Computed values

Formula  System  Method  Remark  Average segregation energy per solute atom, referenced to the solute's most stable site in bulk Ru (negative = bound) [eV]
hcp-Ru asymmetric 70° (10 -6 -4 1)/(8 -6 -2 -9) grain boundary with Cl impurities  lowest-energy configuration from the search, coverage 7.94 nm⁻²  RPBE  not checked against measurements; the solute changed the boundary's structure; a lower structure may exist  -3.82